formula & symmetry & case & functional & result \\
\hline
VTe4 & P4/mcc & (112) surface & r2SCAN+rVV10 & E$_{surf}$ 0.3 J m⁻² \\
Au$_{3}$AlO$_{4}$ & P$\bar{1}$ & - & r2SCAN & E$_{form}$ -1.0 eV atom⁻¹ \\
SrSc2TiS6 & Pnma & - & r2SCAN & volume per atom 22 A^3/atom \\
BiMnTeO$_{6}$ & P2$_{1}$/c & - & r2SCAN+U & E(lowest collinear) − E(spin spiral) 0.0 meV per magnetic atom; angle away from parallel or antiparallel alignment for the spiral's nearest rotating spins 0.00 °; spin rotation per unit length along the spiral propagation direction 0 ° per nm \\
Rb$_{2}$PdCr$_{2}$Te$_{4}$ & Fmmm & transition: Néel & HSE06 fit to orders, Monte Carlo & antiferromagnetic ordering temperature T_N by HSE06 total-energy mapping 74 K \\
Lu$_{2}$AlCr$_{6}$N$_{9}$ & R$\bar{3}$ & - & HSE06 & modulus of elasticity (HSE06) 447 GPa; shear elastic modulus 186.9 GPa; Heyd–Scuseria–Ernzerhof (HSE06) bulk modulus B 245 GPa \\
LaF$_{2}$ (301) & I4/mmm & - & r2SCAN & ionization potential (IP) 2.5 eV \\
VCo2Pt & Pmmn & - & r2SCAN & shear elastic modulus 101 GPa; Young's modulus 258 GPa \\